DFT results

Within dielectric-dependent PBE0, Y<sub>2</sub>Zr<sub>2</sub>O<sub>7</sub> deposited on 4H-SiC (remark: a learned potential made the glass) is found to have a calculated gate dielectric bandgap of 5.72 eV.

La<sub>0.7</sub>Si<sub>0.3</sub>O<sub>1.65</sub> deposited on 4H-SiC was studied in dielectric-dependent PBE0 (remark: a learned potential made the glass), where its calculated gate dielectric bandgap equals 6.04 eV.